| Formula | Space group | Theory | Result |
|---|---|---|---|
| Pd3Pt2Zn3 | Immm | r2SCAN meta-GGA | mean Bader basin volume (Pd) 16.1 Å³; mean Bader basin volume (Pt) 16.9 Å³; mean Bader basin volume (Zn) 11.0 Å³ |
| ordered Ga0.6Al0.4 | P-1 | r2SCAN meta-GGA | mean Bader basin volume (Ga) 18.9 Å³; mean Bader basin volume (Al) 14.1 Å³ |
| G-cerium pyrosilicate | - | r2SCAN+U | mean Bader basin volume (Ce) 18.0 Å³; mean Bader basin volume (Si) 2.8 Å³; mean Bader basin volume (O) 16.1 Å³ |
| La4Ni3Pd | Pmm2 | r2SCAN meta-GGA | mean Bader basin volume (La) 23.9 Å³; mean Bader basin volume (Ni) 21.9 Å³; mean Bader basin volume (Pd) 26.4 Å³ |
| Er2NiAs2 | P63/mmc | r2SCAN meta-GGA | mean Bader basin volume (Er) 15.6 Å³; mean Bader basin volume (Ni) 14.9 Å³; mean Bader basin volume (As) 26.8 Å³ |
| KTmMnTe3 | Cmcm | r2SCAN+rVV10 | mean Bader basin volume (K) 22.4 Å³; mean Bader basin volume (Tm) 16.4 Å³; mean Bader basin volume (Mn) 15.7 Å³; mean Bader basin volume (Te) 46.2 Å³ |
| BaAuSb2 | Cmcm | r2SCAN+rVV10 | mean Bader basin volume (Ba) 28.4 Å³; mean Bader basin volume (Au) 26.5 Å³; mean Bader basin volume (Sb) 32.1 Å³ |
| Ag2Au | I4/mmm | r2SCAN meta-GGA | mean Bader basin volume (Ag) 16.5 Å³; mean Bader basin volume (Au) 19.0 Å³ |
| MgCuAs | P6_3mc | r2SCAN meta-GGA | mean Bader basin volume (Mg) 6.0 Å³; mean Bader basin volume (Cu) 15.9 Å³; mean Bader basin volume (As) 27.1 Å³ |
| Ba3HfF10 | Cmcm | r2SCAN meta-GGA | mean Bader basin volume (Ba) 23.5 Å³; mean Bader basin volume (Hf) 9.3 Å³; mean Bader basin volume (F) 14.1 Å³ |
| YScRuRh | F-43m | r2SCAN meta-GGA | mean Bader basin volume (Y) 13.6 Å³; mean Bader basin volume (Sc) 10.6 Å³; mean Bader basin volume (Ru) 24.0 Å³; mean Bader basin volume (Rh) 23.7 Å³ |
| Na4Au2SbAs | Amm2 | r2SCAN meta-GGA | mean Bader basin volume (Na) 10.4 Å³; mean Bader basin volume (Au) 32.9 Å³; mean Bader basin volume (Sb) 46.3 Å³; mean Bader basin volume (As) 38.9 Å³ |
| C16H12N6S4Zn | P-1 | r2SCAN+rVV10 | mean Bader basin volume (Zn) 11.2 Å³; mean Bader basin volume (C) 10.2 Å³; mean Bader basin volume (N) 16.7 Å³; mean Bader basin volume (H) 5.8 Å³; mean Bader basin volume (S) 27.7 Å³ |
| Pr2Ti2O7 | P21 | r2SCAN meta-GGA | mean Bader basin volume (Pr) 16.5 Å³; mean Bader basin volume (Ti) 7.0 Å³; mean Bader basin volume (O) 13.1 Å³ |
| Ba2AgF8 | Immm | r2SCAN meta-GGA | mean Bader basin volume (Ag) 14.6 Å³; mean Bader basin volume (Ba) 22.3 Å³; mean Bader basin volume (F) 13.7 Å³ |
| RbSr(BH4)3 | Pna2_1 | r2SCAN meta-GGA | mean Bader basin volume (Rb) 30.1 Å³; mean Bader basin volume (Sr) 18.1 Å³; mean Bader basin volume (B) 3.8 Å³; mean Bader basin volume (H) 10.9 Å³ |
| Cr2CoRu | Pmmm | r2SCAN meta-GGA | mean Bader basin volume (Cr) 11.2 Å³; mean Bader basin volume (Co) 12.0 Å³; mean Bader basin volume (Ru) 16.9 Å³ |
| C14H20O4 | P-1 | r2SCAN+rVV10 | mean Bader basin volume (C) 7.0 Å³; mean Bader basin volume (H) 5.9 Å³; mean Bader basin volume (O) 15.8 Å³ |
| Sr5Zn2Bi5 | C2/m | r2SCAN+rVV10 | mean Bader basin volume (Sr) 21.8 Å³; mean Bader basin volume (Zn) 22.9 Å³; mean Bader basin volume (Bi) 47.8 Å³ |
| TlBaTaS4 | Pnma | r2SCAN+rVV10 | mean Bader basin volume (Tl) 32.1 Å³; mean Bader basin volume (Ba) 26.6 Å³; mean Bader basin volume (Ta) 14.2 Å³; mean Bader basin volume (S) 31.8 Å³ |
| YZnF6 | Fm-3m | r2SCAN meta-GGA | mean Bader basin volume (Y) 12.5 Å³; mean Bader basin volume (Zn) 7.2 Å³; mean Bader basin volume (F) 16.7 Å³ |
| La8Al3Ge9 | C2/m | r2SCAN meta-GGA | mean Bader basin volume (La) 24.0 Å³; mean Bader basin volume (Al) 19.3 Å³; mean Bader basin volume (Ge) 27.3 Å³ |
| Y(SeO4)F | C2/m | r2SCAN meta-GGA | mean Bader basin volume (Y) 12.0 Å³; mean Bader basin volume (Se) 8.2 Å³; mean Bader basin volume (O) 15.9 Å³; mean Bader basin volume (F) 15.5 Å³ |
| lanthanum oxycyanamide (La2O2(CN2)) | P-3m1 | r2SCAN meta-GGA | mean Bader basin volume (La) 19.5 Å³; mean Bader basin volume (C) 8.4 Å³; mean Bader basin volume (O) 15.0 Å³; mean Bader basin volume (N) 19.4 Å³ |
| Sr2MgPd4Sn3 | P-4m2 | r2SCAN meta-GGA | mean Bader basin volume (Sr) 19.7 Å³; mean Bader basin volume (Mg) 7.6 Å³; mean Bader basin volume (Pd) 26.8 Å³; mean Bader basin volume (Sn) 25.2 Å³ |
| BaBS3 | P1 | r2SCAN+rVV10 | mean Bader basin volume (Ba) 27.4 Å³; mean Bader basin volume (B) 4.6 Å³; mean Bader basin volume (S) 30.9 Å³ |
| PbC2O4·2H2O | Pnma | r2SCAN+rVV10 | mean Bader basin volume (Pb) 20.7 Å³; mean Bader basin volume (H) 2.3 Å³; mean Bader basin volume (C) 4.6 Å³; mean Bader basin volume (O) 16.0 Å³ |
| LaH(CN2) | P2_1/m | r2SCAN meta-GGA | mean Bader basin volume (La) 19.0 Å³; mean Bader basin volume (C) 6.3 Å³; mean Bader basin volume (N) 16.0 Å³; mean Bader basin volume (H) 8.2 Å³ |
| Pr2Ni2Sn | Immm | r2SCAN meta-GGA | mean Bader basin volume (Pr) 21.6 Å³; mean Bader basin volume (Ni) 18.7 Å³; mean Bader basin volume (Sn) 28.2 Å³ |
| TaPd9In2 | P4/mmm | r2SCAN meta-GGA | mean Bader basin volume (Ta) 12.8 Å³; mean Bader basin volume (Pd) 16.2 Å³; mean Bader basin volume (In) 14.8 Å³ |
| MgPtNpO6 | P-31c | r2SCAN meta-GGA | mean Bader basin volume (Mg) 4.9 Å³; mean Bader basin volume (Pt) 12.3 Å³; mean Bader basin volume (Np) 13.8 Å³; mean Bader basin volume (O) 12.8 Å³ |
| Ti4Cr2Ge5 | Ibam | r2SCAN meta-GGA | mean Bader basin volume (Ti) 11.0 Å³; mean Bader basin volume (Cr) 11.7 Å³; mean Bader basin volume (Ge) 19.9 Å³ |